Simulation summary

Mobile holes (h⁺) in Be1 N4 Si2 Zn1 (No. 82) was studied in HSE06+SOC, where its Seebeck coefficient at 600 K and a carrier concentration of 1e+18 cm⁻³ equals 838 μV K⁻¹, its Seebeck coefficient at 600 K and a carrier concentration of 1e+19 cm⁻³ equals 640 μV K⁻¹, its Seebeck coefficient at 600 K and a carrier concentration of 1e+20 cm⁻³ equals 443 μV K⁻¹ and its Seebeck coefficient at 600 K and a carrier concentration of 1e+21 cm⁻³ equals 256 μV K⁻¹.

Electrons as charge carriers in As4 Cs1 F13 (No. 82) was studied in r2SCAN+SOC, where its Seebeck coefficient at 600 K and a carrier concentration of 1e+18 cm⁻³ equals -706 μV K⁻¹, its Seebeck coefficient at 600 K and a carrier concentration of 1e+19 cm⁻³ equals -508 μV K⁻¹, its Seebeck coefficient at 600 K and a carrier concentration of 1e+20 cm⁻³ equals -310 μV K⁻¹ and its Seebeck coefficient at 600 K and a carrier concentration of 1e+21 cm⁻³ equals -109 μV K⁻¹.

Within r2SCAN+SOC, holes in Sr6SbP3 (P21/m) (remark: The undoped crystal's own electrons and holes change the coefficient by 10 μV/K or more up to 10¹⁸ per cm³ at 900 K, and the second set's often at heavier doping and lower temperature too. Those values hang on the gap, and on giving electrons and holes the same relaxation time. r2SCAN usually makes a gap too narrow. HSE06 gives these bands a gap of 1.28 eV) is found to have a Seebeck coefficient at 600 K and a carrier concentration of 1e+18 cm⁻³ of 625 μV K⁻¹, a Seebeck coefficient at 600 K and a carrier concentration of 1e+19 cm⁻³ of 427 μV K⁻¹, a Seebeck coefficient at 600 K and a carrier concentration of 1e+20 cm⁻³ of 228 μV K⁻¹ and a Seebeck coefficient at 600 K and a carrier concentration of 1e+21 cm⁻³ of 15 μV K⁻¹.

Mobile holes (h⁺) in Al1 Cs1 H8 N4 (No. 85) was studied in r2SCAN+SOC (remark: The holes are so heavy that they may hop rather than move in bands, which the calculation assumes), where its Seebeck coefficient at 600 K and a carrier concentration of 1e+18 cm⁻³ equals 809 μV K⁻¹, its Seebeck coefficient at 600 K and a carrier concentration of 1e+19 cm⁻³ equals 611 μV K⁻¹, its Seebeck coefficient at 600 K and a carrier concentration of 1e+20 cm⁻³ equals 412 μV K⁻¹ and its Seebeck coefficient at 600 K and a carrier concentration of 1e+21 cm⁻³ equals 209 μV K⁻¹.